SnHgAg2S4 (Pmn21), fluorine at an interstitial site (F_i)
functional: the study of a defect (r2SCAN+rVV10, against HSE06's band edges, with one trapped carrier's self-interaction removed)
energy of formation of the defect with the Fermi energy at the gap centre, in the growth limit that favours it: 0.85 eV
midgap interstitial formation energy E_form relative to the elemental phase: -2.24 eV

(1 0 1) PtMn surface (P4/mmm)
functional: RPBE
ΔE_O (RPBE): 0.002 eV